DFT results

formula, case, functional, remark, ground-state q_Bader(Ru) [e], "final-state partial charge on Ru from Bader analysis, including the charge of the core hole [e]"
bare Ru(0001), "surface Ru atom (bonded to H and 9 Ru, and to C and Si of the adsorbate; 0.1 Å above the adsorbate-free surface's top heavy atom) beside reacted SiMe3Cl (split into C3H9Si (on Ru) and Cl (on Ru)), coverage 0.99 per nm²", r2SCAN on r2SCAN+rVV10 geometries, other products may be lower, 0.02, -0.24
bare RuAl(110), "surface Ru atom (bonded to 6 Al and 4 Ru, and to N of the adsorbate; 0.2 Å above the adsorbate-free surface's top heavy atom) beside intact adsorbed HNMe2, coverage 1.00 per nm²", r2SCAN on r2SCAN+rVV10 geometries, -, -1.49, -1.36